Calculated properties

Within LAK on r2SCAN geometries, InSb (space group F-43m) doped with 4.5×10²⁰ cm⁻³ Sn occupying 3.12% of the In sublattice (without spin-orbit coupling, r2SCAN+rVV10 cell size and shape kept as before doping, periodically spaced neutral dopants) (remark: the same calculation in HSE06 missed its lab check; the sampled k-points may miss some valleys) is found to have a rise of the absorption edge (undoped host with as many electrons in jellium) of 0.930 eV, an optical effective mass (undoped host with as many electrons in jellium) of 0.185 m_e and a unscreened plasma energy (undoped host with as many electrons in jellium) of 1.83 eV.
GaAlAs2 (P-4m2) with Cd on 6.25% of the Ga sites (6.8×10²⁰ cm⁻³) (ordered alloy, periodic array of neutral dopants, at the undoped r2SCAN lattice, no spin-orbit coupling) was studied in r²SCAN (remark: the same calculation in HSE06 missed its lab check), where its rise of the absorption edge equals 0.256 eV, its optical effective mass of the holes equals 0.515 m_e and its unscreened plasma energy equals 1.35 eV.
wurtzite CdSe (P63mc) with Ga on 2.78% of the Cd sites (4.9×10²⁰ cm⁻³) (periodic array of neutral dopants, at the undoped r2SCAN+rVV10 lattice, no spin-orbit coupling) was studied in HSE06 on r2SCAN geometries (remark: this method missed its lab check), where its rise of the absorption edge (undoped host with as many electrons in rigid bands) equals 1.262 eV, its optical effective mass (undoped host with as many electrons in rigid bands) equals 0.315 m_e and its unscreened plasma energy (undoped host with as many electrons in rigid bands) equals 1.46 eV.
Within LAK on r2SCAN geometries, β-Ga2O3 (C2/m) with I on 5.56% of the O sites (3.2×10²¹ cm⁻³) (periodic array of neutral dopants, site beside 3 Ga (1 of them tetrahedral), at the undoped r2SCAN lattice, no spin-orbit coupling) (remark: the same calculation in HSE06 missed its lab check) is found to have a rise of the absorption edge (undoped host with as many electrons in rigid bands) of 1.893 eV, an optical effective mass (undoped host with as many electrons in rigid bands) of 0.587 m_e and a unscreened plasma energy (undoped host with as many electrons in rigid bands) of 2.73 eV.
GaAlAs2 (P-4m2) with C on 6.25% of the As sites (1.4×10²¹ cm⁻³) (ordered alloy, periodic array of neutral dopants, at the undoped r2SCAN lattice, no spin-orbit coupling) was studied in r²SCAN (remark: the same calculation in HSE06 missed its lab check), where its rise of the absorption edge (undoped host with as many holes in rigid bands) equals 0.392 eV, its optical effective mass (undoped host with as many holes in rigid bands) equals 0.510 m_e and its unscreened plasma energy (undoped host with as many holes in rigid bands) equals 1.92 eV.
MgZnO2 (Pmc21) with Si on 12.5% of the Mg sites (2.6×10²¹ cm⁻³) (ordered alloy, periodic array of neutral dopants, at the undoped r2SCAN lattice, no spin-orbit coupling) was studied in r²SCAN (remark: the same calculation in HSE06 missed its lab check), where its rise of the absorption edge (undoped host with as many electrons in rigid bands) equals 2.204 eV, its optical effective mass (undoped host with as many electrons in rigid bands) equals 0.752 m_e and its unscreened plasma energy (undoped host with as many electrons in rigid bands) equals 3.12 eV.
Within r²SCAN, R3m InGaZnO$_{4}$ with 11.1% of the Zn atoms replaced by Tl (1.4×10²¹ cm⁻³) (non-SOC calculation, crystal with distinct Ga and Zn layers, ordered array of charge-neutral dopants, undoped lattice constants from r2SCAN) (remark: the same calculation in HSE06 missed its lab check) is found to have a rise of the absorption edge (undoped host with as many electrons in rigid bands) of 1.350 eV, an optical effective mass (undoped host with as many electrons in rigid bands) of 0.467 m_e and a unscreened plasma energy (undoped host with as many electrons in rigid bands) of 2.01 eV.
Within TASK on r2SCAN geometries, GaSb (F-43m) with Ge on 1.56% of the Ga sites (2.7×10²⁰ cm⁻³) (periodic array of neutral dopants, at the undoped r2SCAN+rVV10 lattice, no spin-orbit coupling) (remark: the same calculation in HSE06 missed its lab check) is found to have a rise of the absorption edge (undoped host with as many electrons in rigid bands) of 0.464 eV, an optical effective mass (undoped host with as many electrons in rigid bands) of 0.160 m_e and a unscreened plasma energy (undoped host with as many electrons in rigid bands) of 1.54 eV.
Within HSE06 on r2SCAN geometries, 2H-CdSe (P6₃mc) doped with Al at 6.25% of the Cd sites (1.1×10²¹ Al per cm³) (without spin-orbit coupling, r2SCAN+rVV10 cell size and shape kept as before doping, periodically spaced neutral dopants) (remark: this method missed its lab check) is found to have a rise of the absorption edge (undoped host with as many electrons in rigid bands) of 1.606 eV, an optical effective mass (undoped host with as many electrons in rigid bands) of 0.443 m_e and a unscreened plasma energy (undoped host with as many electrons in rigid bands) of 1.85 eV.
ZnTe (space group F-43m) doped with 5.6×10²⁰ cm⁻³ As occupying 3.12% of the Te sublattice (without spin-orbit coupling, r2SCAN+rVV10 cell size and shape kept as before doping, periodically spaced neutral dopants) was studied in TASK on r2SCAN geometries (remark: the same calculation in HSE06 missed its lab check), where its rise of the absorption edge equals 0.203 eV, its optical effective mass of the holes equals 0.526 m_e and its unscreened plasma energy equals 1.21 eV.
ZnSe (F-43m) with Li on 6.25% of the Zn sites (1.4×10²¹ cm⁻³) (periodic array of neutral dopants, at the undoped r2SCAN lattice, no spin-orbit coupling) was studied in r²SCAN (remark: the same calculation in HSE06 missed its lab check), where its rise of the absorption edge equals 0.555 eV, its optical effective mass of the holes equals 0.764 m_e and its unscreened plasma energy equals 1.57 eV.
R3m InGaZnO$_{4}$ with 11.1% of the Zn atoms replaced by Y (1.4×10²¹ cm⁻³) (non-SOC calculation, crystal with distinct Ga and Zn layers, ordered array of charge-neutral dopants, undoped lattice constants from r2SCAN) was studied in LAK on r2SCAN geometries (remark: the same calculation in HSE06 missed its lab check), where its rise of the absorption edge (undoped host with as many electrons in rigid bands) equals 1.323 eV, its optical effective mass (undoped host with as many electrons in rigid bands) equals 0.466 m_e and its unscreened plasma energy (undoped host with as many electrons in rigid bands) equals 2.01 eV.
ZnTe (F-43m) with Na on 6.25% of the Zn sites (1.1×10²¹ cm⁻³) (periodic array of neutral dopants, at the undoped r2SCAN+rVV10 lattice, no spin-orbit coupling) was studied in LAK on r2SCAN geometries (remark: the same calculation in HSE06 missed its lab check), where its rise of the absorption edge equals 0.437 eV, its optical effective mass of the holes equals 0.638 m_e and its unscreened plasma energy equals 1.55 eV.
Within LAK on r2SCAN geometries, ZnTe (space group F-43m) doped with 5.6×10²⁰ cm⁻³ Cu occupying 3.12% of the Zn sublattice (without spin-orbit coupling, r2SCAN+rVV10 cell size and shape kept as before doping, periodically spaced neutral dopants) (remark: the same calculation in HSE06 missed its lab check) is found to have a rise of the absorption edge of 0.147 eV, an optical effective mass of the holes of 0.577 m_e and a unscreened plasma energy of 1.15 eV.
Within LAK on r2SCAN geometries, carbon-doped P6₃mc InN with 2.78% substitution on the indium sublattice (8.9×10²⁰ dopant atoms/cm³) (periodic neutral dopants, r2SCAN lattice of the undoped material, dopant site symmetry m, SOC not included) (remark: the same calculation in HSE06 missed its lab check) is found to have a rise of the absorption edge (undoped host with as many electrons in rigid bands) of 1.673 eV, an optical effective mass (undoped host with as many electrons in rigid bands) of 0.413 m_e and a unscreened plasma energy (undoped host with as many electrons in rigid bands) of 1.72 eV.
2H-CdS (P6₃mc) doped with Ga at 6.25% of the Cd sites (1.2×10²¹ Ga per cm³) (without spin-orbit coupling, r2SCAN+rVV10 cell size and shape kept as before doping, periodically spaced neutral dopants) was studied in HSE06 on r2SCAN geometries (remark: this method missed its lab check), where its rise of the absorption edge (undoped host with as many electrons in rigid bands) equals 1.634 eV, its optical effective mass (undoped host with as many electrons in rigid bands) equals 0.481 m_e and its unscreened plasma energy (undoped host with as many electrons in rigid bands) equals 1.89 eV.